HSEsol gives Ba2SnBr3Cl3 (space group P31m) a volume of 29.1 Å³ per atom.
DFT (PBE) gives PrCuPtO4 (space group C2/c) a volume of 12.6 Å³ per atom.
r²SCAN+rVV10 gives Cs2AgPS4 (space group Fddd) a volume of 31.1 Å³ per atom.
DFT (r2SCAN) gives MnNi3Be2 (space group P4/mmm) a volume of 9.7 Å³ per atom.